| Compound | System | Method | Remark | Stable charge state at the a-InGaZn4O7 VBM [e] |
|---|---|---|---|---|
| N replacing O near the interface of an amorphous HfO2 layer on amorphous InGaZn4O7 | distance from interface 1 into the amorphous InGaZn4O7: 6.7 Å | HSE | one site in one model; shallow levels aren't counted; includes a wider rearrangement of the stack; a more oxidized form may be more stable; its depth differs with its charge | 5 |